* trigonal Zn5Lu3K2Ge5 (space group #156): r²SCAN spin polarisation of the current, negative for the minority spin 0.0 %, lowest plasma frequency of any direction 0.42 eV, highest plasma frequency of any direction 3.35 eV, resistivity times mean free path 35.3 10⁻¹⁶ Ω m², resistivity times mean free path, along the best axis 24.2 10⁻¹⁶ Ω m², resistivity times mean free path, along the worst axis 460.1 10⁻¹⁶ Ω m²
* hexagonal Tl7Hg3 (space group #186): r²SCAN spin polarisation of the current, negative for the minority spin 0.0 %
* rhombohedral Ti4InN3 (space group #166): r²SCAN spin polarisation of the current, negative for the minority spin 0.0 %, lowest plasma frequency of any direction 2.09 eV, highest plasma frequency of any direction 2.82 eV, resistivity times mean free path 23.8 10⁻¹⁶ Ω m², resistivity times mean free path, along the best axis 21.0 10⁻¹⁶ Ω m², resistivity times mean free path, along the worst axis 32.1 10⁻¹⁶ Ω m²
* tetragonal AuPtLi2 (space group #139): r²SCAN+rVV10 spin polarisation of the current, negative for the minority spin 0.0 %, root-mean-square Fermi velocity 10.87 10⁵ m/s, lowest plasma frequency of any direction 4.48 eV, resistivity times mean free path 10.5 10⁻¹⁶ Ω m², resistivity times mean free path, along the best axis 8.2 10⁻¹⁶ Ω m², resistivity times mean free path, along the worst axis 23.3 10⁻¹⁶ Ω m²
* tetragonal PtIrLu2 (space group #123): r²SCAN spin polarisation of the current, negative for the minority spin 0.0 %, difference between the highest and the lowest plasma frequency 2.06 eV
* tetragonal PdCa2H5 (space group #107): r²SCAN+rVV10 spin polarisation of the current, negative for the minority spin 0.0 %, root-mean-square Fermi velocity 6.82 10⁵ m/s, lowest plasma frequency of any direction 0.48 eV, resistivity times mean free path 36.9 10⁻¹⁶ Ω m², resistivity times mean free path, along the best axis 24.9 10⁻¹⁶ Ω m², resistivity times mean free path, along the worst axis 995.0 10⁻¹⁶ Ω m²
* orthorhombic Ga8Rh3Y3 (space group #71): r²SCAN spin polarisation of the current, negative for the minority spin 0.0 %, lowest plasma frequency of any direction 2.27 eV, highest plasma frequency of any direction 3.49 eV, resistivity times mean free path 20.7 10⁻¹⁶ Ω m², resistivity times mean free path, along the best axis 16.6 10⁻¹⁶ Ω m², resistivity times mean free path, along the worst axis 30.8 10⁻¹⁶ Ω m²
* monoclinic PtPdSe4 (space group #12): r²SCAN+rVV10 spin polarisation of the current, negative for the minority spin 0.0 %, Fermi velocity 4.65 10⁵ m/s, lowest plasma frequency of any direction 2.73 eV, resistivity times mean free path 27.1 10⁻¹⁶ Ω m², resistivity times mean free path, along the best axis 24.1 10⁻¹⁶ Ω m², resistivity times mean free path, along the worst axis 30.8 10⁻¹⁶ Ω m²